DFT results

[r2SCAN] TaZrN [P4/nmm]: density of electronic states g(E) within roughly 0.2 eV on either side of the Fermi level = 0.573 states/eV per atom, Voigt–Reuss–Hill shear modulus = 68.02 GPa, Hill-averaged Young's modulus = 183.7 GPa, elastic stiffness c11 = 349.9 GPa, elastic stiffness c12 = 167.7 GPa, elastic stiffness c13 = 139.0 GPa
[HSE06] La2Co4ZnGe3 [P-4m2]: density of electronic states g(E) within roughly 0.2 eV on either side of the Fermi level = 0.609 states/eV per atom
[LDA+SOC] IrGe [P213]: density of electronic states g(E) within roughly 0.2 eV on either side of the Fermi level = 0.182 states/eV per atom
[optPBE-vdW] TiTa3C2P2 [P3m1], on the lattice of TiV3C2P2: density of electronic states g(E) within roughly 0.2 eV on either side of the Fermi level = 0.240 states/eV per atom
[rSCAN] tungsten monosulfide [P-6m2]: density of electronic states g(E) within roughly 0.2 eV on either side of the Fermi level = 0.823 states/eV per atom, average band velocity magnitude at EF = 5.765 10⁵ m/s
[HSE06] V4CoAg [P4/mmm]: density of electronic states g(E) within roughly 0.2 eV on either side of the Fermi level = 0.795 states/eV per atom
[AM05] TaHfSi2P2 [P4mm]: density of electronic states g(E) within roughly 0.2 eV on either side of the Fermi level = 0.205 states/eV per atom
[HSE12s] CuPd2In3 [P-3m1]: density of electronic states g(E) within roughly 0.2 eV on either side of the Fermi level = 0.209 states/eV per atom